Calculated properties

According to DFT-r2SCAN, a regular Si-Si bond with added NH near the interface of Si4O5N2 on Si(001) (1.0 Å into the Si from interface 1) (remark: one site in one model; shallow levels aren't counted; a lower structure may be missing) has a stable charge state throughout the Si band gap of 0.00 e.
According to B2GP-PLYP-D3(BJ)//ωB97X-D3(BJ), the gas-phase dissociative electron attachment e⁻ + ZnH(OtBu) → Zn(OtBu)⁻ + H (remark: not checked against measurements) has a minimum energy thermochemically required for the reaction at 0 K of 1.72 eV.
According to r2SCAN+rVV10, a surface Ti atom (bonded to 5 N, and to F of the adsorbate; level with the adsorbate-free surface's top heavy atom; one of 4 alike) beside intact adsorbed MoF6 on clean TiN(100) surface (coverage 0.86 per nm²) has a length of the shortest titanium–nitrogen bond of 2.09 angstrom, a longest Ti-N bond distance of 2.16 angstrom and a Ti–F(ads) bond length of 2.01 angstrom.
At the r2SCAN+rVV10//rev-vdW-DF2 level, CF3CCHC(CF2)O on Al-terminated θ-CuAl2(001) (remark: the same calculation in rev-vdW-DF2 missed its lab check) shows a reaction energy of formation from gaseous H2O, CH4, HF and H2 of 7.62 eV.
According to DFT-HSE06, O_i in low-density a-InGaZnO4 (ρ = 4.75 g/cm³) (at a site where it rests at charge 0 as a peroxide ion, with O bonded to Zn at 2.01 Å, In at 2.25 Å, and O bonded to Ga at 1.90 Å, In at 2.27 Å) (remark: a learned potential made the glass; not checked against measurements, and a related check on crystals missed; one site in one model) has an ε(0/-2) − Ev of 1.60 eV.
At the r2SCAN+rVV10 level, the reaction O-H* + Hf(MeCp)2Me(OMe) → O-Hf(MeCp)2Me* + MeOH (Hf(MeCp)2Me(OMe) = methoxo(methyl)bis(methylcyclopentadienyl)hafnium) on a-SiO2 with an OH site density of 4.1 sites/nm² (1.45 nm² cell) (remark: not checked against measurements; one patch of a glass that a learned potential made; the reference surface relaxed to a lower form; the slab has a lower form) shows a reaction energy with the products still adsorbed, referenced to the separated reactants of -1.23 eV, a reaction energy including product desorption, relative to the separated reactants of -1.07 eV and a by-product desorption energy of 0.16 eV.
According to r2SCAN+rVV10, SiMe3(OH) adsorbed on bare Ir(111) (coverage 0.98 per nm², intact) has a surface distortion energy of 0.04 eV, a ΔE_def of the adsorbate of 0.09 eV, an interaction energy of the deformed adsorbate and surface of -1.14 eV and a nonlocal vdW term of the adsorption energy of -0.50 eV.
At the DFT-r2SCAN level, monoclinic (P21/c) Hf0.5Zr0.5O2 with Ti on 6.25% of the cation sites (clamped to the polar phase's (111) plane at -2% biaxial strain, in its own lowest orientation, one quasi-random Hf15Zr15Ti2O64 cell) (remark: not checked against measurements; the monoclinic phase is strongly distorted) shows a pseudocubic short-axis length of 5.042 angstrom, an intermediate axis length of the pseudocubic unit cell of 5.153 angstrom and a longest pseudocubic axis of 5.364 angstrom.
According to binary-encounter-Bethe (BEB) theory on Hartree-Fock orbitals with an ωB97M-V threshold, gaseous InMe(OSiH3) (name: methyl(siloxo)indium) (remark: not checked against measurements) has a total cross section for ionization by electron impact at 8 eV of 0.0177 Å², a total cross section for ionization by electron impact at 10 eV of 0.298 Å², a total cross section for ionization by electron impact at 12 eV of 0.718 Å², a total cross section for ionization by electron impact at 15 eV of 1.97 Å², a total cross section for ionization by electron impact at 20 eV of 4.70 Å² and a total cross section for ionization by electron impact at 30 eV of 8.46 Å².
According to r2SCAN on HSE06 geometries, the copper interstitial (Cu(i)) in alpha-aluminium oxide (charge +2, spin 1/2, about Ci symmetry, nucleus: Cu with 6 O at 1.93 to 2.06 Å and 2 Al at 2.25 Å, part of the defect and with the most spin) (remark: not checked against measurements) has a copper-63 quadrupolar coupling constant of 113 MHz.
According to HSE06 on r2SCAN+rVV10 geometries, monoclinic (P21/c) Hf0.5Zr0.5O2 with Ga on 6.25% of the cation sites and compensating vacancies on 1.56% of the O sites (clamped to the polar phase's (001) plane at +2% biaxial strain, in its own lowest orientation, one quasi-random Hf15Zr15Ga2O63 cell) (remark: not checked against measurements) has a relative energy (polar Pca2_1 film = 0) of -88.7 meV per formula unit.
At the HSE06 ΔSCF level, an O atom (bonded to 1 Si at 1.61 Å and 2 La at 2.59 to 2.63 Å; 0.6 Å into the amorphous La2O3 from the interface) in a stack of amorphous La2O3 on amorphous SiO2 (remark: atoms' shifts narrowly missed their lab check; one small model of the interface) shows an O 1s binding energy shift relative to the average inside the amorphous La2O3 of 1.69 eV.
At the rev-vdW-DF2 level, BH2Cl* dissociation to BH2* + Cl* at the (321) surface of molybdenum (remark: this method missed its lab check) shows an intrinsic activation energy of the surface step, from the adsorbed reactant of 0.05 eV and a transition-state energy referenced to the vapor-phase reactant of -2.62 eV.
According to B2GP-PLYP-D3(BJ)//ωB97X-D3(BJ), the gas-phase dissociative ionization e⁻ + AlH2(NEtMe) → AlH(NEtMe) + H⁺ + 2 e⁻ (remark: not checked against measurements) has a minimum energy thermochemically required for the reaction at 0 K of 17.15 eV.
At the ωB97X-D3(BJ) level, gaseous Hf(SiMe3)(OMe)3⁺ (doublet, cation of: trimethoxo(trimethylsilyl)hafnium) shows a Hf-Si internuclear distance of 2.895 angstrom, a distance from the hafnium centre to a ligand oxygen atom of 1.898 angstrom, a θ_O-Hf-O of 116 °, a smallest angle subtended at hafnium by its oxygen and silicon neighbours of 100 ° and a largest O–Hf–Si bond angle of 102 °.
At the DFT-r2SCAN level, RuAl (space group Pm-3m) (under a constant hydrostatic tension of 2 GPa, in tension along [100], other stresses relaxed, stress and strain counted from the hydrostatic state) shows a strain perpendicular to both the pulling direction and [010] at 15% axial extension of -3.9 %, a strain perpendicular to both the pulling direction and [010] at 16.4% axial extension of -4.3 %, a strain perpendicular to both the pulling direction and [010] at 17.5% axial extension of -4.7 %, a strain perpendicular to both the pulling direction and [010] at 18.1% axial extension of -4.9 %, a strain perpendicular to both the pulling direction and [010] at 18.8% axial extension of -5.2 % and a strain perpendicular to both the pulling direction and [010] at 20% axial extension of -5.7 %.
According to r2SCAN+rVV10, the reaction Si-H + HCl → Si-Cl + H2 of one molecule with one Si-H bond in hydrogenated amorphous silicon carbide (SiC:H) with 42% H (modelled as Si40C44H60) (mean over 3 typical bonds) (remark: barely checked against measurements; the glass is a bond-switching model; probably about 0.2 eV too low, to judge by coupled cluster on molecules) has a transition-state energy relative to the gas-phase molecule and pristine glass of 1.69 eV and a ΔE‡ relative to the molecule's lowest minimum beside the bond of 1.57 eV.
According to ωB97M-V/SMD//B3LYP-D4, the third transition state in the aqueous cleavage of the Si-N bond of SiF3-NHSiH3 (a cluster model of silicon nitride) by water (helped by NH3) (3 further explicit waters, etchant at 1 mol/L, associative path; at this point: H transfer) has a Wiberg bond index (WBI) for the Si-N bond to the departing group of 0.57, an IAO charge on the central Si atom of 1.99 e and a leaving-nitrogen IAO charge of -1.03 e.
According to r2SCAN+rVV10 on rescaled rev-vdW-DF2 geometries, substitutional W at the Ta site 3.3 Å below the Si-terminated TaSi2(10-12) surface (remark: the same calculation in rev-vdW-DF2 missed its lab check on pure metals) has a substitutional formation energy E_form (W supplied by solid tungsten, Ta removed to solid tantalum) of 0.62 eV and a solute segregation energy (zero at the corresponding site 4.2 Å deep, negative where this site is more stable) of -0.03 eV.
According to ωB97M-V//ωB97X-D3(BJ), the gas-phase dissociative ionization e⁻ + SiMe3(NEt2) → SiMe3⁺ + NEt2 + 2 e⁻ (remark: not checked against measurements) has a minimum energy thermochemically required for the reaction at 0 K of 10.15 eV.
According to optB88-vdW//r2SCAN+rVV10, the reaction Hf(NMe2)4 → C8H23HfN4* + H* (by C-H scission; Hf(NMe2)4 = tetrakis(dimethylamido)hafnium) at a full inhibitor layer of CF3COOH (bound by CF3COOH → C2O2F3* + ½ H2; 6.3 per nm²), less one molecule per cell, on bare Ru(0001) (1.57 nm² cell) (remark: not checked against measurements) has a transition-state energy relative to the separated reactants of 0.14 eV, an increase in TS energy caused by the inhibitor, relative to the uninhibited surface, each at its best site of 2.87 eV and a reaction energy with the products still adsorbed, referenced to the separated reactants of -1.09 eV.
At the DFT-r2SCAN level, the (100) face of lithium fluoride (space group Fm-3m) (16.0 Å slab, relaxed in the 1×1 cell, cut between atomic planes 1.99 Å apart, with Li and F outermost on both sides, for the Li atom 2.01 Å below the outermost atom) shows an outward relaxation relative to the bulk-terminated position of 0.01 angstrom, an in-plane displacement from the bulk position of 0.00 angstrom, a Bader charge of 0.91 e and a shortest lithium-fluorine distance of 1.996 angstrom.
At the r2SCAN-D4//ωB97X-D3(BJ) level, the ionizing electron–HfCl3(OH) collision in the gas phase that yields the HfCl3 cation, a neutral OH fragment and 2 free electrons (remark: not checked against measurements) shows a minimum energy thermochemically required for the reaction at 0 K of 13.45 eV.
At the scalar-relativistic LDA level, the isolated neutral Ne–Mg diatomic system (lowest electronic state found, head-on collision, by centre-of-mass energy) (remark: not checked against measurements) shows a closest-approach distance at 1 eV of 1.798 angstrom, a closest-approach distance at 3 eV of 1.495 angstrom, a closest-approach distance at 10 eV of 1.230 angstrom, a closest-approach distance at 30 eV of 1.011 angstrom, a closest-approach distance at 100 eV of 0.772 angstrom and a closest-approach distance at 300 eV of 0.513 angstrom.